Calculated properties

- CoCp2 adsorbed on hydroxylated β-Ga2O3(010), with 5.8 terminal OH and 5.8 bridging OH per nm², coverage 0.73 per nm², intact: r2SCAN+rVV10 shortest bond from adsorbate C to surface Ga 2.65 Å, largest change in Co-C bond length on adsorption 0.053 Å, largest change in C-C bond length on adsorption 0.027 Å